First-principles data

Al(N(CH3)2)Cl adsorbed on Al/Cu-terminated θ-CuAl2(101); rev-vdW-DF2; d(Al_ads–Cu_surf), shortest 2.37 Å; minimum Al(ads)-Al(surf) bond distance 2.77 Å; d(N_ads–Al_surf), shortest 2.02 Å; length of the Al–N bond in the adsorbed state 1.97 Å; length of the longest C-N bond within the adsorbed species 1.50 Å; length of the Al–Cl bond in the adsorbed state 2.15 Å
the aqueous cleavage of the Ge-Si bond of Ge(SiH3)(OH)2-SiH3 (a cluster model of SiGe) by water, 6 further explicit waters, in pure water, direct path with no adduct; PBE0-D3(BJ)/SMD//B3LYP-D4 (remark: this method missed its lab check); ΔG(separated reactants → reactant complex) at 25 °C 4.8 kJ mol⁻¹; ΔG(separated reactants → TS1) at 25 °C for Ge–Si cleavage with Ge–O formation and H transfer 141.9 kJ mol⁻¹; intermediate free energy referenced to the free reactants (bond broken, entering group bonded to the centre, 25 °C) 129.6 kJ mol⁻¹; Gibbs free energy of the product complex relative to the separated reactants at 25 °C -2.0 kJ mol⁻¹
NH* + O* → OH* + N* on an Co/Si-terminated CoSi₂(110) slab; r²SCAN+rVV10//rev-vdW-DF2 (remark: the same calculation in rev-vdW-DF2 missed its lab check); activation energy Ea (reference: reactants adsorbed separately) 1.49 eV
amorphous In-Zn mixed oxide with a molar In-to-Zn ratio of 5:1, O atom (neighbours In at 2.15 Å (which has 5 O), In at 2.24 Å (6 O), In at 2.37 Å (4 O), In at 2.45 Å (6 O); 3.46 Å from the defect) at an O vacancy holding one H (charge -1; as H on metal; the missing O was bonded to 3 In; nearest metals In at 1.7 Å, In at 1.9 Å, In at 2.3 Å, Zn at 3.0 Å and In at 3.8 Å); HSE06 on r²SCAN geometries (remark: such values missed their lab check; a learned potential made the glass; it may ionize in a larger cell; metals trap two of the electrons, and in HSE06 such forms are almost never as stable as charge +1); ¹⁷O quadrupole coupling C_Q (eQV_zz/h) -3.33 MHz; asymmetry parameter η of the electric field gradient tensor 0.46
*CH₃CH₂O → *CH₃CHO + *H over Ni(111); rev-vdW-DF2; C-H separation at the saddle point for the dissociating bond 1.54 Å; magnitude of the imaginary frequency at the transition state in the rigid-slab approximation 886 cm-1; net atomic Bader charges summed over the adsorbate in the transition state -0.48 e; ΔE_ZPE‡ for the forward reaction -0.19 eV
amorphous indium gallium zinc oxide with an atomic ratio of In:Ga:Zn = 2:1:2, O atom (bonded to 2 In, 1 Ga and 1 Zn; 3.69 Å from the defect) at interstitial H (charge -1; as a hydroxyl; nearest metals Zn at 2.6 Å, In at 2.6 Å, In at 2.9 Å, In at 2.9 Å and In at 3.0 Å); LAK on r²SCAN geometries (remark: such values missed their lab check; a learned potential made the glass; it may ionize in a larger cell; metals trap two of the electrons, and in HSE06 such forms are almost never as stable as charge +1); ¹⁷O quadrupole coupling C_Q (eQV_zz/h) 1.21 MHz
reactant complex of the gas-phase reaction Ru(C2H5)Cp(CO)2 + Si(CH3)(OSiH3)3 → Ru(CH3)Cp(CO)2 + Si(OSiH3)3(CH2CH3), singlet; second reactant: a molecular model of a methyl; surface modeled: a low-k organosilicate; ωB97M-V//ωB97X-D3(BJ) (remark: not checked against measurements); enthalpy relative to the separated reactants at 298 K -24.6 kJ mol⁻¹
4H-SiC in P63mc, Al on Si's site next to B on Si's site, in its lowest form at each charge; hybrid DFT (HSE06) (remark: it may have changed its form; not checked against measurements); strain-induced shift in formation energy under -2% in-plane biaxial strain on (001), charge state q = 0 -124 meV
Al in Fm-3m, interstitial Br, most stable site, Br next to 4 Al, Br taken from Br2 gas; DFT (r2SCAN) (remark: not checked against measurements; the small cell strains the interstitial, raising its energy); E_sol (no ZPE) 4.88 eV; dissolution energy including zero-point vibrational energy 4.91 eV
α-cristobalite SiO₂(101) with 4.9 single Si-OH groups per nm², reaction O-SbBr2* + H2O → O-SbBr(OH)* + HBr (co-reactant's ligand exchange; following O-H* + SbBr3 → O-SbBr2* + HBr; the grafted Sb is bonded to one O of the surface), surface supercell of 1.63 nm²; RPBE//r²SCAN+rVV10 (remark: not checked against measurements); pre-reaction adsorption energy, negative when bound -0.23 eV; net reaction energy including product desorption, from separated reactants to separated products 0.51 eV; energy change from separated reactants to products still adsorbed on the surface 0.49 eV; product desorption energy 0.02 eV
extra W atom in amorphous fluorosilicate glass (SiOF) with 7% F, net charge +1, mean of per-cell minimum-energy sites; DFT (r2SCAN) (remark: the glass is a bond-switching model); Bader charge of W 1.44 e; M_tot 3 μ_B
elementary step *SiI₂OH → *SiIOH + *I on tetragonal-phase MoSi₂(110) with mixed Mo/Si termination; rev-vdW-DF2 (remark: this method missed its lab check; the top lies below the separated reactants or products); reaction barrier measured from the adsorbed reactant 0.09 eV
clean monoclinic ZrO₂(1̄11) surface, F atom (bonded to 3 Zr of the surface) of reacted CF2 (split into CF (on O and Zr) and F (on Zr)), surface coverage 0.75 nm⁻²; HSE06 ΔSCF on r²SCAN+rVV10 geometries (remark: not checked against measurements; other products may be lower); F 1s core-electron binding energy shift (ΔCEBE) relative to F bound to C in an isolated CF₂ molecule -6.56 eV
amorphous indium gallium zinc oxide with an atomic ratio of In:Ga:Zn = 2:3:1, O atom (bonded to 1 In and 2 Ga; to 2 In and 2 Ga without the defect; 3.48 Å from the defect) at interstitial H (charge +1; as a hydroxyl; nearest metals Ga at 2.5 Å, In at 2.6 Å, Ga at 2.7 Å, In at 2.9 Å and Ga at 2.9 Å); DFT (r2SCAN) (remark: such values missed their lab check; a learned potential made the glass); ¹⁷O quadrupole coupling C_Q (eQV_zz/h) -2.62 MHz; asymmetry parameter η of the electric field gradient tensor 0.26
a single Pt adatom on bare InAs(110); r²SCAN+rVV10 (remark: this method missed its lab check on barriers; the adatom is metastable, as it's lower once it enters or rearranges the surface; it may sink or react before it hops; probably depends on the cell's size); adatom migration barrier for hopping in the most favourable direction 0.395 eV
*Al(CH₃)I₂ → *Al(CH₃)I + *I over Mo(110); harmonic transition-state theory on r²SCAN+rVV10//rev-vdW-DF2 (remark: the same calculation in rev-vdW-DF2 missed its lab check on barriers; an adsorbate has partly split; a pose with a barely broken bond is lower); log10 of the reverse rate constant in s⁻¹ at 300 °C, per site at unit coverages 8.7